Calculations on Vac_Pb× in ScPb₂TaO₆ in Amm2, #38 (pure-element reservoirs, 30-atom supercell) with AM05 (remark: doubtful: it includes the strain energy of another functional's geometry) yield a defect formation energy of 3.84 eV. Calculations on a neutral Ga vacancy (site 3 of 3) in Ga3Al3P5As in P3m1 (36-atom cell, from the pure elements) with LDA (remark: doubtful: it includes the strain energy of another functional's geometry) yield a defect formation energy of 4.47 eV. With PBE+D4, we obtain for a neutral As interstitial in CuAu-ordered GaAlAs2 in P-4m2 (32-atom cell, from the pure elements) (remark: doubtful: it includes the strain energy of another functional's geometry) a defect formation energy of 3.24 eV. With r²SCAN, we obtain for a neutral Mg vacancy in Li4CaMgSi2 in R3m (32-atom cell, from the pure elements) (remark: doubtful: it includes the strain energy of another functional's geometry) a defect formation energy of 0.19 eV. Calculations on a neutral Si vacancy (site 2 of 2) in R8 Si in R-3 (32-atom cell, from the pure elements) with GFN1-xTB (tight binding) yield a defect formation energy of 1.06 eV. With PBEsol, we obtain for Si_Ge× in WGe₂SiO₈ in Immm, #71 (pure-element reservoirs, 24-atom supercell) (remark: doubtful: it includes the strain energy of another functional's geometry) a defect formation energy of -2.63 eV. With PBE, we obtain for As_P× (site 3 of 4) in ordered GaP₀.₈As₀.₂ in Cm, #8 (pure-element reservoirs, 30-atom supercell) (remark: doubtful: it includes the strain energy of another functional's geometry) a defect formation energy of 0.36 eV. With PBE+D4, we obtain for Vac_N× (site 2 of 6) in Ga₅AlN₆ in Cm, #8 (pure-element reservoirs, 36-atom supercell) (remark: doubtful: it includes the strain energy of another functional's geometry) a defect formation energy of 4.18 eV. With PET-OMat-S (machine-learned potential), we obtain for Vac_S× (next to 2 Mo and 1 Re) in a sheet of MoReS₄ (pure-element reservoirs, 36-atom supercell) a defect formation energy of 1.46 eV. Calculations on a neutral Zn vacancy in K4ZnP2 in R-3m (28-atom cell, from the pure elements) with MACE-MPA-0 (machine-learned potential) yield a defect formation energy of 1.53 eV. With PBE, we obtain for Sn_Ge× in ordered Si₀.₅Ge₀.₂₅Sn₀.₂₅ in R3m, #160 (pure-element reservoirs, 52-atom supercell) a defect formation energy of 0.12 eV. Calculations on Te_P× in a sheet of TiZrPTe₂ (pure-element reservoirs, 35-atom supercell) with PBE (remark: doubtful: it includes the strain energy of another functional's geometry) yield a defect formation energy of 1.63 eV.